{"compound": "surface reaction O2* → 2 O* over the Al-terminated (100) plane of NiAl", "method": "RPBE//rev-vdW-DF2", "remark": "not checked against measurements", "energy change of the surface reaction, each species adsorbed on its own [eV]": -4.42}
{"compound": "the reaction Mo(N(CH3)2)4* → Mo(N(CH3)2)3* + N(CH3)2* on Mo(321) precovered with 7.2 C per nm²", "system": "1.67 nm² cell", "method": "RPBE//rev-vdW-DF2", "remark": "this method puts whole depositions too far uphill; the surface itself rearranges; an adsorbed state may be short-lived", "energy change of the surface reaction, each species adsorbed on its own [eV]": -2.93}
{"compound": "reaction Hf(CH3NCH2)(N(CH3)2)2(Cp)* → Hf(N(CH3)2)2(Cp)* + CH3NCH2* on Hf/N-terminated HfN(100)", "method": "r2SCAN+rVV10//rev-vdW-DF2", "remark": "this method puts whole depositions too far uphill", "energy change of the surface reaction, each species adsorbed on its own [eV]": -0.01}
{"compound": "reaction Rh(acac)(CO)2* + O* → Rh(CO)2* + CH3C(O)2CHC(CH3)O* on Rh(100)", "system": "acac: acetylacetonate", "method": "r2SCAN+rVV10//rev-vdW-DF2", "remark": "this method puts whole depositions too far uphill", "energy change of the surface reaction, each species adsorbed on its own [eV]": 0.80}
{"compound": "elementary step RuCl* + H* ⟶ Ru* + HCl* on Al/Ru-terminated RuAl(110)", "method": "RPBE//rev-vdW-DF2", "remark": "this method puts whole depositions too far uphill", "energy change of the surface reaction, each species adsorbed on its own [eV]": 1.99}
{"compound": "otherwise H-covered Si(001)-2×1", "system": "reaction GeH3SiH3(g) → GeH3* + SiH3* (dissociative adsorption) at neighbouring atoms of two dimers in one row (bare Si and bare Si), 2.36 nm² cell", "method": "r2SCAN+rVV10", "remark": "not checked against measurements; other bonds change too; the product isn't quite the equation's", "overall reaction energy, from the separated reactants to the product [eV]": -1.33}
{"compound": "reaction AlCpCl* → Al(Cp)* + Cl* on Al/Cu-terminated θ-CuAl2(101)", "method": "rev-vdW-DF2", "remark": "this method puts whole depositions too far uphill", "energy change of the surface reaction, each species adsorbed on its own [eV]": -0.04}
{"compound": "the reaction SiH2* → SiH* + H* on Pt(111)", "method": "r2SCAN+rVV10//rev-vdW-DF2", "remark": "not checked against measurements", "energy change of the surface reaction, each species adsorbed on its own [eV]": -1.11}